Simulation summary

transition-state theory on optB88-vdW//r²SCAN+rVV10 (no better than guessing on published processes) gives the initial uptake of (1-ethyl-1,4-cyclohexadiene)(ethylbenzene)ruthenium with no inhibitor on bare Ru(0001) surface versus the bare amorphous Al2O3 surface (precursor at 10 Pa) (remark: r2SCAN+rVV10 missed its lab check on sticking probabilities; first steps on ideal surfaces, not a film's selectivity; one patch of a glass that a learned potential made; this approach missed its lab check on selectivity; uptake on Ru(0001) may be too high; uptake on bare Al2O3 is rough) a log10 uptake-rate selectivity of Ru(0001) over bare Al2O3 at 150 °C of 0.0.